With GGA-PBE, we obtain for a sheet of TiSSe an electron work function of 5.47 eV. Calculations on WTi (010) [Cmmm] (film thickness 9.1 Å) with GGA-PBE yield an electron work function of 4.62 eV.